Computed values

According to ωB97X-D3(BJ), gaseous ScCl2(OMe) (name: dichloro(methoxo)scandium) has a zero-point energy E_ZP of 1.205 eV, a lowest harmonic frequency of 54 cm^-1 and a highest harmonic frequency of 3120 cm^-1.
At the ωB97X-D3(BJ) level, gaseous AlCl2(NMe2) (name: dichloro(dimethylamido)aluminium) shows a zero-point energy E_ZP of 2.360 eV.